Computed values

Crystal & Space group & Theory & Result \\
\hline
GaRuMnV & F-43m, No. 216 & r2SCAN meta-GGA & reflectance dip wavelength 390 nm; reflectance R(λ_dip) 52 % \\
Tl2K3S4 & C2/c, No. 15 & r2SCAN+rVV10 & average Bader charge of K 0.82 e; average Bader charge of Tl 0.76 e; average Bader charge of S -0.99 e \\